First-principles data

gas-phase reaction [BH2Me]2 → 2 BH2Me | a collision-limit estimate on ωB97M-V//PBE0-D3(BJ) (remark: not checked against measurements) | log10 k∞ (s⁻¹), upper bound, 200 °C 5.0 | log10 k∞ (s⁻¹), upper bound, 300 °C 7.5 | log10 k∞ (s⁻¹), upper bound, 400 °C 9.2
the gas-phase reaction BiMe2(CF3) → BiMe2 + CF3 | a collision-limit estimate on r2SCAN-D4//PBE0-D3(BJ) (remark: not checked against measurements) | log10 k∞ (s⁻¹), upper bound, 200 °C -4.1 | log10 k∞ (s⁻¹), upper bound, 300 °C -0.1 | log10 k∞ (s⁻¹), upper bound, 400 °C 2.6
gas-phase reaction Ru(CO)4(NMe3) → Ru(CO)4 + NMe3 | a collision-limit estimate on CCSD(T)//PBE0-D3(BJ) (remark: not checked against measurements) | log10 k∞ (s⁻¹), upper bound, 200 °C 7.4 | log10 k∞ (s⁻¹), upper bound, 300 °C 9.6 | log10 k∞ (s⁻¹), upper bound, 400 °C 11.1
gas-phase reaction GeF4(py) → GeF4 + pyridine, py: pyridine | a collision-limit estimate on ωB97M-V//PBE0-D3(BJ) (remark: not checked against measurements) | log10 k∞ (s⁻¹), upper bound, 200 °C 9.0 | log10 k∞ (s⁻¹), upper bound, 300 °C 10.5 | log10 k∞ (s⁻¹), upper bound, 400 °C 11.5
gas-phase reaction [Al(SiH3)3]2 → 2 Al(SiH3)3 | a collision-limit estimate on ωB97M-V//PBE0-D3(BJ) (remark: not checked against measurements) | log10 k∞ (s⁻¹), upper bound, 200 °C 9.0 | log10 k∞ (s⁻¹), upper bound, 300 °C 11.1 | log10 k∞ (s⁻¹), upper bound, 400 °C 12.6
the gas-phase reaction Ti(CH2SiMe3)Cl3 → TiCl3 + CH2SiMe3 | a collision-limit estimate on ωB97M(2)//PBE0-D3(BJ) (remark: not checked against measurements) | log10 k∞ (s⁻¹), upper bound, 200 °C -6.7 | log10 k∞ (s⁻¹), upper bound, 300 °C -2.0 | log10 k∞ (s⁻¹), upper bound, 400 °C 1.2
the gas-phase reaction RuBr4 → RuBr3 + Br | a collision-limit estimate on r2SCAN-D4//PBE0-D3(BJ) (remark: not checked against measurements) | log10 k∞ (s⁻¹), upper bound, 200 °C -5.4 | log10 k∞ (s⁻¹), upper bound, 300 °C -1.3 | log10 k∞ (s⁻¹), upper bound, 400 °C 1.6
gas-phase reaction Sr(Me-amd)2 → Sr(Me-amd) + Me-amd, Me-amd: N,N'-dimethylacetamidinato | a collision-limit estimate on r2SCAN-D4//PBE0-D3(BJ) (remark: not checked against measurements) | log10 k∞ (s⁻¹), upper bound, 200 °C -21.1 | log10 k∞ (s⁻¹), upper bound, 300 °C -13.9 | log10 k∞ (s⁻¹), upper bound, 400 °C -8.9